DFT results

4H-SiC (space group P63mc), neutral C vacancy (site 1 of 2), 72-atom cell; DFT-PBEsol; total magnetization of the cell: 2 μ_B; largest atomic spin magnetic moment: 0.093 μ_B